KRuBr6 (F-43m) by r2SCAN+rVV10 → field gradient Vzz (K) 0.008 ×10²¹ V/m², field gradient's asymmetry (K) 0.00, quadrupole coupling size (K) 0.012 MHz, highest NQR line (K) 0.006 MHz, field gradient Vzz (Ru) 0.014 ×10²¹ V/m², field gradient's asymmetry (Ru) 0.00